Calculated properties

Calculations on the recoil ejection of F from the surface of reconstructed m-HfO2(001) (initially bare) with 5.7 per nm² of O→2 F substitutions (kick along the outward normal to the F atom, which has 1 F-Hf bond to the surface and is outermost, 1.06 nm² cell at 0 K) with r2SCAN molecular dynamics (remark: not checked against measurements) yield an outward kinetic energy left to the F once it has escaped (estimated after a recoil of 8.458 eV) of 0.60 eV and an outward kinetic energy left to the F once it has escaped (estimated after a recoil of 10.51 eV) of 2.60 eV.